According to transition-state theory on r2SCAN+rVV10, the reaction NH2* → NH* + H* (ligand's decomposition on a metal; following NH3 → NH2* + H) on bare Ir(111) (1.02 nm² cell) (remark: not checked against measurements) has a log10 of k in 1/s for the activated step at a temperature of 100 °C of 0.7, a log10 of k in 1/s for the activated step at a temperature of 200 °C of 3.4, a log10 of k in 1/s for the activated step at a temperature of 300 °C of 5.1 and a log10 of k in 1/s for the activated step at a temperature of 400 °C of 6.4.
At the r²SCAN level, an O atom (bonded to 3 Ga; 2.71 Å from the defect) (the higher in coupling of 2 such) at interstitial H (charge -1; as H on metal; nearest metals Ga at 1.6 Å, Ga at 2.3 Å, Ga at 3.0 Å, Ga at 3.1 Å and Ga at 3.2 Å) in amorphous Ga2O3 (remark: such values missed their lab check; a learned potential made the glass; usually not the lowest form at this charge) shows a ¹⁷O NMR quadrupolar coupling parameter C_Q of 6.70 MHz and a η_Q of 0.28.
According to HSE06 on r2SCAN+rVV10 geometries, 2H-phase MoTe2 (P63/mmc) with 2.08% Sb-for-Te substitution (dopant concentration 5.4×10²⁰ cm⁻³) (neutral dopants periodically arranged in the layered bulk, cell fixed to the undoped r2SCAN+rVV10 one, spin-orbit interaction omitted) (remark: this method missed its lab check) has a computed host band gap change from the same number of free holes alone (jellium countercharge, no dopant atoms) of -0.024 eV.
At the LC-ωPBE-D3(BJ)/SMD//B3LYP-D4 level, HF2⁻-induced splitting of Ge(OH)F2-OGe(OH)3 (GeO2 model cluster) at its Ge–O bond under aqueous conditions (extra explicit waters: 3, etchant: 1 M, mechanism: associative) (remark: this method missed its lab check) shows a Gibbs free energy of TS4 relative to the separated reactants (Ge-F formation, H transfer) at 25 °C of -8.1 kJ/mol, a ΔG(separated reactants → adduct Int4) at 25 °C of -44.2 kJ/mol, a Gibbs energy of the hydrogen-transfer transition state TS5 referenced to infinitely separated reactants at 25 °C of -30.5 kJ/mol, a G(fifth intermediate, adduct) − G(separated reactants) at 25 °C of -39.6 kJ/mol and a ΔG(TS6, Ge–O cleavage) vs. separated reactants at 25 °C of -18.9 kJ/mol.
At the RPBE//rev-vdW-DF2 level, the decomposition SiH2OH* → SiH2* + OH* on MoSi2(110) (tetragonal, Mo/Si-terminated) (remark: not checked against measurements) shows a ΔE_rxn (species adsorbed separately) of 0.12 eV.
According to r2SCAN+rVV10 on rescaled rev-vdW-DF2 geometries, In in place of one Ta atom 0.6 Å below the N-terminated ε-TaN(10-11) surface (In relaxes off the site) (remark: the same calculation in rev-vdW-DF2 missed its lab check on pure metals) has a substitution energy E_sub with InH3 gas minus 3/2 H2 as the In reservoir and solid Ta as the Ta reservoir of -0.73 eV.
At the r²SCAN level, an O atom (bonded to 4 Zn; 2.99 Å from the defect) at an O vacancy holding one H (charge -1; as H on metal; the missing O was bonded to 1 Ga and 3 Zn; nearest metals Zn at 1.7 Å, Ga at 1.9 Å, Zn at 1.9 Å, Zn at 2.0 Å and Zn at 3.5 Å) in amorphous Ga-Zn oxide (Ga:Zn = 1:2) (remark: not checked against measurements; a learned potential made the glass; it may ionize in a larger cell; metals trap two of the electrons, and in HSE06 such forms are almost never as stable as charge +1; without the cell's charged background, about 0.2 eV higher per unit of positive charge; with the core hole its sign may differ) shows an O 1s BE shift (initial state only) vs. mean O BE of the defect-free film of -0.63 eV and an O 1s binding energy shift without final-state effects, relative to the same atom in the absence of the defect of -0.28 eV.
According to transition-state theory on r2SCAN+rVV10, the reaction SiHCl2* → SiHCl* + Cl* (decomposition of an adsorbed fragment; the group's Cl moves to a surface Si atom that is bonded to its site, and its Si atom bonds to a surface Si atom that is bonded to its site) at neighbouring atoms of two dimers in one row (Si-SiHCl2 and Si-H) on Si(001) 2×1 surface without co-adsorbates (2.36 nm² simulation cell) (remark: this method missed its lab check on barriers; the reference surface isn't in its lowest form; the reference surface relaxed to a lower form) has a log10 of k in 1/s for the activated step at a temperature of 400 °C of 5.3, a log10 of k in 1/s for the activated step at a temperature of 600 °C of 7.1, a log10 of k in 1/s for the activated step at a temperature of 800 °C of 8.2 and a log10 of k in 1/s for the activated step at a temperature of 1000 °C of 8.9.